First-principles data

At the RPBE level, rhombohedral SnInO2 (R-3m) (remark: on (01−15)) shows a double layer's capacitance in RPBE of 8.9 μF/cm² and a potential of zero charge in RPBE of -0.66 V.
At the RPBE level, CoPd (Cmcm) (remark: on (010)) shows a double layer's capacitance in RPBE of 17.8 μF/cm² and a potential of zero charge in RPBE of -0.11 V.